First-principles data

crystal; system; functional; remark; result
gaseous RuO(NH2NH)F3; -; ωB97M-V//ωB97X-D3(BJ); -; singlet–triplet energy difference (triplet minus singlet) 3.5 kJ mol⁻¹
gaseous Ni(NH2NH)Cp; -; ωB97M-V//ωB97X-D3(BJ); -; singlet–triplet energy difference (triplet minus singlet) 16.1 kJ mol⁻¹
gaseous Os(CO)3; -; ωB97M(2)//PBE0-D3(BJ); -; ET − ES 54.4 kJ mol⁻¹
gaseous ZrMe2; -; ωB97M(2)//PBE0-D3(BJ); a ground state's spin is unsure; ET − ES -5.2 kJ mol⁻¹
gaseous WH2(HCOO)Cp; -; ωB97M-V//ωB97X-D3(BJ); -; singlet–triplet energy difference (triplet minus singlet) 16.1 kJ mol⁻¹
gaseous Ni(C2H5)Cp; -; r²SCAN-D4//ωB97X-D3(BJ); -; singlet–triplet energy difference (triplet minus singlet) 31.5 kJ mol⁻¹
gaseous RuOF4; -; ωB97M(2)//PBE0-D3(BJ); -; energy of the triplet relative to the singlet 45.7 kJ/mol
gaseous Rh(EtCp)(CO); -; ωB97M-V//ωB97X-D3(BJ); -; singlet–triplet energy difference (triplet minus singlet) 6.3 kJ mol⁻¹
gaseous HfEt2; -; PBE0-D3(BJ); -; ET − ES 31.9 kJ mol⁻¹
gaseous Ru(CO)3; -; ωB97M-V//PBE0-D3(BJ); -; ET − ES 30.9 kJ mol⁻¹
gaseous PtI4; -; PBE0-D3(BJ); a species has a lower, rearranged form; ET − ES 13.2 kJ mol⁻¹
gaseous CoHCl(CO)2(NO); -; PBE0-D3(BJ)//ωB97X-D3(BJ); spin-contaminated; singlet–triplet energy difference (triplet minus singlet) 39.7 kJ mol⁻¹
gaseous [V(NEtMe)4]2; -; ωB97M(2)//PBE0-D3(BJ); a ground state's spin is unsure; ET − ES 0.2 kJ mol⁻¹
gaseous Ru(nacnac)2; nacnac: N,N'-dimethyl-2,4-pentanediiminato; r²SCAN-D4//PBE0-D3(BJ); a ground state's spin is unsure; ET − ES 36.2 kJ mol⁻¹
gaseous ScF; -; PBE0-D3(BJ); a ground state's spin is unsure; ET − ES -3.4 kJ mol⁻¹
gaseous ScI; -; r²SCAN-D4//PBE0-D3(BJ); a ground state's spin is unsure; ET − ES -10.9 kJ mol⁻¹
gaseous WO2; -; PBE0-D3(BJ); -; ET − ES 12.4 kJ mol⁻¹
gaseous Ni(SiH2Cl)(tmeda)Cl; tmeda: tetramethylethylenediamine; PW6B95-D3(BJ)//ωB97X-D3(BJ); -; singlet–triplet energy difference (triplet minus singlet) 15.7 kJ mol⁻¹
gaseous IrH(CH3O)(acac); acac: acetylacetonate; ωB97M-V//ωB97X-D3(BJ); -; singlet–triplet energy difference (triplet minus singlet) 12.4 kJ mol⁻¹
gaseous CoH(CH3O)(CO)2(NO); -; PW6B95-D3(BJ)//ωB97X-D3(BJ); "spin-contaminated; a species has a lower, rearranged form"; singlet–triplet energy difference (triplet minus singlet) 28.2 kJ mol⁻¹
gaseous Mo(N(CH3)2)3Cl; -; PBE0-D3(BJ)//ωB97X-D3(BJ); -; singlet–triplet energy difference (triplet minus singlet) 8.4 kJ mol⁻¹
gaseous Mo(CH2CHCH2)Cp(CO); -; ωB97M-V//ωB97X-D3(BJ); -; singlet–triplet energy difference (triplet minus singlet) 10.3 kJ mol⁻¹
gaseous MoHCp(CO)2; -; ωB97M-V//ωB97X-D3(BJ); -; singlet–triplet energy difference (triplet minus singlet) 9.6 kJ mol⁻¹
gaseous CI2; -; ωB97M(2)//PBE0-D3(BJ); -; ET − ES 34.6 kJ mol⁻¹
gaseous LaBr; -; ωB97M(2)//PBE0-D3(BJ); a ground state's spin is unsure; ET − ES 11.1 kJ mol⁻¹
gaseous [W(NMe2)5]2; -; r²SCAN-D4//PBE0-D3(BJ); a ground state's spin is unsure; ET − ES 0.0 kJ mol⁻¹
gaseous PdBr2; -; r²SCAN-D4//PBE0-D3(BJ); a ground state's spin is unsure; ET − ES -12.4 kJ mol⁻¹
gaseous Ru(dmp)2; dmp: 3-dimethylaminopropyl; ωB97M-V//PBE0-D3(BJ); -; ET − ES 38.2 kJ mol⁻¹
gaseous RhHI2; -; PBE0-D3(BJ); a ground state's spin is unsure; ET − ES 4.2 kJ mol⁻¹
gaseous Rh(C2H4)(acac); acac: acetylacetonate; PBE0-D3(BJ)//ωB97X-D3(BJ); -; singlet–triplet energy difference (triplet minus singlet) 32.6 kJ mol⁻¹
gaseous P(NMe2); -; PBE0-D3(BJ); -; ET − ES 5.7 kJ mol⁻¹
gaseous NiH(NH2)Cl2; -; PBE0-D3(BJ)//ωB97X-V; "spin-contaminated; a species has a lower, rearranged form"; singlet–triplet energy difference (triplet minus singlet) 11.6 kJ mol⁻¹